Computed values

compound & space group & expt. & functional & remark & net moment [μB/atom] \\
\hline
monoclinic Li2ZnGeS4 & Pc & - & r2SCAN+rVV10 & - & 0.00 \\
CsFeF3 & C2/c & CsFeF3 (6H hexagonal perovskite, P63/mmc): saturation moment per atom 0.262 μB (4.2 K) & r2SCAN+U & the magnetic order is undecided & 0.80 \\
(H3O)CoCl3 & R3c & - & DFT-r2SCAN & - & 0.00 \\
manganese oxide (Mn$_5$O$_8$) & C2/m & - & PBE+U & - & 1.46 \\